crystal  symmetry  system  theory  remark  result
CHOH adsorbed on Ru(0001) precovered with 5.9 O per nm²  -  1.02 nm² cell  RPBE//rev-vdW-DF2  the same calculation in rev-vdW-DF2 missed its lab check on clean surfaces; an adsorbed state may be short-lived  ΔE_ads relative to the clean surface (positive = weaker adsorption) 0.11 eV
CuAu-I ordered InGaAs2  P-4m2  Si on In's site next to a vacancy of Ga, In and Ga in alternate (001) planes (the real alloy is mostly random), charge -2, C1 symmetry, local vibrational mode: the highest of 3  RPBE at r2SCAN's lattice  -  harmonic mode frequency ω (64-site supercell, Brillouin zone sampled at one point) 379 cm-1
Si–F bond-breaking reaction in the aqueous acid hydrolysis of Si(OH)3-F by H3O⁺  -  associative pathway, 2 additional explicit waters, etchant concentration 1 mol/L  DLPNO-CCSD(T)/CBS//B3LYP-D4 plus ωB97M-V/SMD solvation  this method missed its lab check; probably too high, as the hydronium must stay beside the bond  ΔG(separated reactants → reactant complex) at 25 °C 25.1 kJ mol⁻¹; Gibbs free energy of the first transition state (Si-O bond formation) relative to the separated reactants at 25 °C 60.6 kJ mol⁻¹; relative Gibbs energy of the intermediate adduct (25 °C, separated reactants taken as zero) 58.7 kJ mol⁻¹; ΔG‡ of TS2 (Si–F scission with 2 H transfers, 25 °C) measured from the separated reactants 97.4 kJ mol⁻¹; Gibbs free energy change from the separated reactants to the product complex at 25 °C 71.2 kJ mol⁻¹
amorphous HfO2 with 6.7 OH per nm²  -  I atom (bonded to Hf of the surface; accepting an H bond from O) of reacted SiI4 (split into I3Si (on O) and I (on Hf)), coverage 0.84 per nm²  PBEsol ΔSCF on r2SCAN+rVV10 geometries  not checked against measurements; one small patch, and a learned potential made the glass; other products may be lower  I 3d5/2 XPS chemical shift referenced to the I atom bonded to Si in the free SiI4 molecule -3.58 eV
gas-phase protolysis Cu(hfac)(cod) + HCl → Cu(cod)Cl + Hhfac  -  Hhfac: hexafluoroacetylacetone (enol), cod: 1,5-cyclooctadiene, hfac: hexafluoroacetylacetonate  ωB97M-V//ωB97X-D3(BJ)  this method missed its lab check on transition metals' reaction enthalpies  ΔH_rxn at 298 K 21.2 kJ mol⁻¹; Gibbs free energy of reaction at 100 °C and 1 bar 1.2 kJ mol⁻¹; Gibbs free energy of reaction at 200 °C and 1 bar -4.4 kJ mol⁻¹; Gibbs free energy of reaction at 300 °C and 1 bar -9.9 kJ mol⁻¹; Gibbs free energy of reaction at 400 °C and 1 bar -15.3 kJ mol⁻¹
tetragonal O3SrTi  -  Ir at the Ti position (IrTi), charge +1, spin 1, about C1 symmetry, nucleus: Sr with 12 O at 2.64 to 2.87 Å, 3.4 Å from the atom with the most spin  PBEsol on HSE06 geometries  some of the distortion may be the host's own; the isotropic part lacks core polarization  a_iso(⁸⁷Sr) -1.05 MHz; axial hyperfine constant b(⁸⁷Sr) (with A∥ = a + 2b) -0.22 MHz
a-InGaZnO (In:Ga:Zn = 1:1:2)  -  Ga atom (neighbours O at 1.85, 1.85 and 1.85 Å; H at 1.62 Å; nearest metal In at 2.98 Å; 1.62 Å from the defect) at an O vacancy holding one H (charge +1; as H on metal; the missing O was bonded to 2 Ga and 1 Zn; nearest metals Ga at 1.7 Å, Zn at 2.1 Å, Ga at 2.4 Å, Zn at 3.5 Å and Zn at 3.6 Å)  LAK on r2SCAN geometries  such values missed their lab check; a learned potential made the glass  nuclear quadrupole coupling constant C_Q of ⁷¹Ga -11.4 MHz; ηQ 0.68
aqueous cleavage of the Si-C bond of SiF3-C≡CH (a cluster model of a low-k film, as made or after a plasma) by water  -  microsolvated by 3 additional waters, in pure water, associative channel  PBE0-D3(BJ)/SMD//B3LYP-D4  this method missed its lab check  overall free-energy barrier ΔG‡ (25 °C, largest climb from the reactants or any earlier minimum) 73.3 kJ mol⁻¹; log10(k_Eyring/s⁻¹) per bond at 25 °C in pure water 0.0
reaction of the OH⁻ anion with TaO(OH)2–OTaO(OH)2 (model compound for Ta2O5) that cleaves the Ta–O linkage in water  -  etchant at 1 mol/L, no additional explicit waters, hydrolysis path  B3LYP-D4/C-PCM  this method missed its lab check; rough, as its top isn't a saddle; the metal has fewer neighbors than in many solids, so may react far more easily than its film; the metal may hold too few waters; with so few waters the barrier may be far off; ωB97M-V's barriers on metals are below measured ones; forms with a further bridge, which can be much lower, were left out  free energy difference at 25 °C between the two points that fix the ωB97M-V barrier (upper minus lower) 43.7 kJ mol⁻¹
gas-phase fragmentation [BH2(NiPr2)]⁺ → [BH2]⁺ + NiPr2  -  -  ωB97M-V//ωB97X-D3(BJ)  not checked against measurements  dissociation energy D_0 5.17 eV
Ag(111) surface carrying 6.9 adsorbed nitrogen atoms per nm², with no termination before adsorption  -  0.86 nm^2 surface supercell  r2SCAN+rVV10  a rebuilt layer, which a real surface needn't reach; from a provisional projection  ICOHP averaged over the bonds from added N to its Ag neighbours (6 bonded, one or more over 0.6 Å higher than the N) -1.96 eV; mean N–Ag bond index ICOBI for added N located more than 0.6 Å below the topmost of its 6 bonded Ag 0.26
tetragonal AsNb  I4_1md, No. 109  freestanding 1.13 nm (112) film, asymmetric slab of 10 atomic layers, ordered F adlayer (3.2 atoms/nm²) on the Nb-terminated top surface  PBEsol on rescaled r2SCAN geometries  functionals differ widely on its moments  largest atomic moment, m_max 0.00 μ_B
isolated SnO2(110) slab of 4 cation planes built from the α-PbO2-like Pbcn phase  -  hkl in the 4.7 × 5.7 × 5.2 Å cell setting, 2 HF/39 Å² adsorbed on each face  r2SCAN+rVV10  not checked against measurements; rough  singlet-to-triplet excitation energy 3.8 eV
zinc-blende GeSi  F-43m, No. 216  Ni at the Si position (NiSi), an ordered alloy, charge +1, spin 1/2, about C3v symmetry, nucleus: Ge with 4 Si at 2.40 Å, 6.04 Å from the atom with the most spin, mean of 3 alike  DD-PBE0 on HSE06 geometries  sensitive to the k-mesh; the isotropic part lacks core polarization  ⁷³Ge isotropic HF parameter a -5.00 MHz; ⁷³Ge dipolar hyperfine constant T (A∥ = a_iso + 2T) -1.58 MHz
an extra Ti atom in amorphous Al3O3N  -  charge 0, mean over cells' lowest sites  HSE06 on r2SCAN geometries  not checked against measurements; a learned potential made the glass  E_sol vs. isolated Ti atom -2.50 eV
low-density a-SiO2 with one extra Co atom  -  cell average, taking the minimum-energy configuration from each cell  r2SCAN meta-GGA  not checked against measurements; the glass is a bond-switching model  (2+/+) double donor level above the valence band 1.61 eV; (+/0) donor level above the valence band 4.00 eV; (0/-) acceptor level above the valence band 5.03 eV